First-principles data

C1 Mo2(010) slab (space group Pnnm), 5.2 Å film
functional: HSE
work function: 3.54 eV
expt.: C1 Mo2 (phase not stated): work function 4.74 eV

Y3Cu2 (space group Cmmm)
functional: MACE-MPA-0 (machine-learned potential)
lowest optical phonon at the zone centre (negative if imaginary): 73.92 cm⁻¹